BaAu2Zn2In [P-3m1] was studied in DFT-r2SCAN, where its minimum gold–zinc bond distance d_min equals 2.61 angstrom, its minimum zinc–indium bond distance d_min equals 2.99 angstrom and its minimum barium–gold bond distance d_min equals 3.56 angstrom.

Within DFT-r2SCAN, CaLa2Pt4Ga3 [P-4m2] is found to have a minimum platinum–gallium bond distance d_min of 2.51 angstrom, a minimum calcium–platinum bond distance d_min of 2.80 angstrom and a minimum lanthanum–platinum bond distance d_min of 3.28 angstrom.

Within DFT-r2SCAN, TaZn2 [P63/mmc] is found to have a shortest Zn–Zn bond length of 2.42 angstrom and a minimum tantalum–zinc bond distance d_min of 2.90 angstrom.

C9H16N3O2P [P21] was studied in r2SCAN+rVV10, where its minimum carbon–hydrogen bond distance d_min equals 1.09 angstrom, its minimum carbon–oxygen bond distance d_min equals 1.24 angstrom, its minimum carbon–nitrogen bond distance d_min equals 1.36 angstrom and its minimum carbon–phosphorus bond distance d_min equals 1.86 angstrom.

Pt3Cu2Zn [P-3m1] was studied in DFT-r2SCAN, where its minimum platinum–copper bond distance d_min equals 2.58 angstrom and its minimum platinum–zinc bond distance d_min equals 2.60 angstrom.

TaVGaC [P-3m1] was studied in DFT-r2SCAN, where its minimum vanadium–carbon bond distance d_min equals 2.04 angstrom, its minimum tantalum–carbon bond distance d_min equals 2.16 angstrom and its minimum vanadium–gallium bond distance d_min equals 2.69 angstrom.

Within DFT-r2SCAN, Tl(SO4)(OH) [P1] is found to have a minimum hydrogen–oxygen bond distance d_min of 0.98 angstrom, a minimum sulfur–oxygen bond distance d_min of 1.47 angstrom and a minimum thallium–oxygen bond distance d_min of 2.13 angstrom.

Tl3CeU2Se6 [C2/m] was studied in r2SCAN+rVV10, where its minimum uranium–selenium bond distance d_min equals 2.94 angstrom, its minimum cerium–selenium bond distance d_min equals 2.98 angstrom and its minimum thallium–selenium bond distance d_min equals 3.30 angstrom.

MgRh2Ga2 [P4/mbm] was studied in DFT-r2SCAN, where its minimum rhodium–gallium bond distance d_min equals 2.52 angstrom and its minimum magnesium–rhodium bond distance d_min equals 2.72 angstrom.

Within r2SCAN+rVV10, CsRbSn2Cl6 [C2/c] is found to have a minimum tin–chlorine bond distance d_min of 2.50 angstrom, a minimum rubidium–chlorine bond distance d_min of 3.36 angstrom and a minimum cesium–chlorine bond distance d_min of 3.41 angstrom.

Rh2VGe [Cmcm] was studied in DFT-r2SCAN, where its minimum rhodium–germanium bond distance d_min equals 2.49 angstrom and its minimum rhodium–vanadium bond distance d_min equals 2.62 angstrom.

Within DFT-r2SCAN, Ti5FeRh4 [P4/mmm] is found to have a minimum titanium–iron bond distance d_min of 2.57 angstrom and a minimum titanium–rhodium bond distance d_min of 2.63 angstrom.

Within DFT-r2SCAN, HfRu5Ga4 [P4/mmm] is found to have a minimum ruthenium–gallium bond distance d_min of 2.62 angstrom and a minimum hafnium–ruthenium bond distance d_min of 2.73 angstrom.

La2Mg3Zn [R-3m] was studied in DFT-r2SCAN, where its shortest Mg–Mg bond length equals 3.01 angstrom, its minimum magnesium–zinc bond distance d_min equals 3.03 angstrom and its minimum lanthanum–magnesium bond distance d_min equals 3.51 angstrom.

Within r2SCAN+U, CaCdMnF6 [P42nm] is found to have a minimum manganese–fluorine bond distance d_min of 2.12 angstrom, a minimum cadmium–fluorine bond distance d_min of 2.21 angstrom and a minimum calcium–fluorine bond distance d_min of 2.23 angstrom.

Hf5Ga2Sb [I4/mcm] was studied in DFT-r2SCAN, where its minimum hafnium–gallium bond distance d_min equals 2.78 angstrom and its minimum hafnium–antimony bond distance d_min equals 2.97 angstrom.